Computed values

Q: What does rigid-ion Morse (force field) give for TiSc₂SrO₆ in P4/mmm (remark: without LO-TO splitting)?
A: The highest-frequency Γ mode without LO–TO splitting is 925 cm⁻¹.

Q: What does PET-OMat-S (machine-learned potential) give for AuHf₂ in I4/mmm (+1.5% isotropic strain within the (001) plane) (remark: without LO-TO splitting)?
A: The highest-frequency Γ mode without LO–TO splitting is 160 cm⁻¹.

Task: estimate the PBE result for MoReO₆ in P4mm (remark: without LO-TO splitting).
Answer: highest-frequency Γ mode without LO–TO splitting 910 cm⁻¹

Task: estimate the PET-OMat-S (machine-learned potential) result for Ni₃PtGe₂Si₂ in Pm (remark: without LO-TO splitting).
Answer: highest-frequency Γ mode without LO–TO splitting 352 cm⁻¹